First-principles data

monoclinic HfO2 (P21/c), Mo on Hf's site, in its lowest form at each charge
functional: r2SCAN
remark: not checked against measurements
relaxation volume (charge 0): -2.5 Å³

GaN, complex of a nitrogen-site vacancy and phosphorus substituting for nitrogen, in its lowest form at each charge
functional: HSE06
remark: not checked against measurements
relaxation volume (charge +1, Fermi level at the valence band top): 13.4 Å³
relaxation volume (charge +1, Fermi level at the conduction band bottom): 19.5 Å³
slope of the formation energy with tensile biaxial strain in the (001) plane (charge +1, Fermi level at the valence band top): -230 meV/%
slope of the formation energy with tensile strain under uniaxial stress along [100] (charge +1, Fermi level at the valence band top, minimum over orientations): -107 meV/%
slope of the formation energy with tensile strain under uniaxial stress along [100] (charge +1, Fermi level at the valence band top, maximum over orientations): -44 meV/%

cubic Y2O3, nitrogen substituting for oxygen, in its lowest form at each charge
functional: HSE06
remark: not checked against measurements
relaxation volume (charge +2, Fermi level at the valence band top): 5.5 Å³
relaxation volume (charge +2, Fermi level at the conduction band bottom): 14.8 Å³

InGaZnO4 (P2/m, #10), complex of a zinc-on-gallium antisite and hafnium substituting for indium, with its cations ordered, in its lowest form at each charge
functional: DD-r²SCAN
remark: not checked against measurements
relaxation volume (charge +1, Fermi level at the valence band top): 4.2 Å³
relaxation volume (charge +1, Fermi level at the conduction band bottom): 7.9 Å³

β-Si3N4 (P63/m), interstitial Au, in its lowest form at each charge
functional: r2SCAN
remark: not checked against measurements
relaxation volume (charge 0): 5.5 Å³

Al (Fm-3m), W on Al's site at the intrinsic stacking fault on (111)
functional: r²SCAN (VASP)
remark: a relaxation didn't converge
relaxation volume (far from the fault): -3.1 Å³

TiN, indium substituting for titanium
functional: r2SCAN
remark: not checked against measurements
relaxation volume: 6.8 Å³
slope of the formation energy with tensile biaxial strain in the (001) plane: -196 meV/%
slope of the formation energy with tensile strain under uniaxial stress along [100]: -80 meV/%

TaSi2 (P6222, #180), bound F–vacancy pair, with the vacancy on the Ta site,, F next to 2 Si
functional: r2SCAN
remark: rough, from a coarse k-mesh
relaxation volume: 1.8 Å³

MgO, complex of hydrogen in an interstitial position and aluminum substituting for magnesium, in its lowest form at each charge
functional: DD-r²SCAN
remark: the pair may not be bound; not checked against measurements
relaxation volume (charge +2, Fermi level at the valence band top): 2.4 Å³
relaxation volume (charge +2, Fermi level at the conduction band bottom): 23.2 Å³
slope of the formation energy with tensile biaxial strain in the (001) plane (charge +2, Fermi level at the valence band top): -39 meV/%
slope of the formation energy with tensile strain under uniaxial stress along [110] (charge +2, Fermi level at the valence band top, minimum over orientations): -41 meV/%
slope of the formation energy with tensile strain under uniaxial stress along [110] (charge +2, Fermi level at the valence band top, maximum over orientations): 5 meV/%

β-Ga2O3 (C2/m), N on O's site next to N on O's site, in its lowest form at each charge
functional: r2SCAN
remark: not checked against measurements
relaxation volume (charge 0): 2.8 Å³
slope of the formation energy with tensile biaxial strain in the (001) plane (charge 0): -195 meV/%
slope of the formation energy with tensile strain under uniaxial stress along [100] (charge 0): -91 meV/%

Al3Nb (I4/mmm, #139), tungsten substituting for niobium, D022 structure
functional: r2SCAN
relaxation volume (256-site supercell): -4.8 Å³
distance from the defect atom to the nearest Al atom: 2.70 Å
Bader charge of the W defect atom: -3.11 e

CaF2-type NiSi2, vanadium substituting for nickel
functional: PBEsol
remark: not checked against measurements
relaxation volume: 2.4 Å³
local moment on the solute: 0.0 μB
change in the total moment from the defect: 0.0 μB
slope of the formation energy with tensile biaxial strain in the (001) plane: -14 meV/%
slope of the formation energy with tensile strain under uniaxial stress along [100]: -4 meV/%